Ni2Al3 [P-3m1], H_i diffusion, no tunneling, direction unspecified; r2SCAN + harmonic transition-state theory (remark: not checked against measurements); diffusivity of deuterium relative to protium at 100 °C 0.73; diffusivity of deuterium relative to protium at 400 °C 0.74; diffusivity of deuterium relative to protium at 800 °C 0.73